Compound  Symmetry  Method  Result
C20H18N8NiS4  P-1  HSE06 hybrid DFT  theoretical band gap 2.06 eV
RbBeInCl4  P21/m  r2SCAN+rVV10 shifted to the HSE06 gap  index of refraction at 589 nm approximately perpendicular to the bc-plane 1.84; refractive index (589 nm, 3° from c) 1.86; n (E ∥ b, λ = 589 nm) 1.87
Hg2Br3F  C2/m  r2SCAN+rVV10  Pugh's ratio B/G 2.06; longitudinal acoustic velocity 1.67 km/s; shear wave velocity 0.91 km/s; mean sound velocity vm 1.01 km/s; characteristic Debye temperature Θ 97 K; minimal lattice thermal conductivity (k_min) 0.20 W/m-K
Pd2PtCu5  I4/mmm  r2SCAN meta-GGA  avg. Bader charge (Pd) -0.27 e; avg. Bader charge (Pt) -0.61 e; avg. Bader charge (Cu) 0.23 e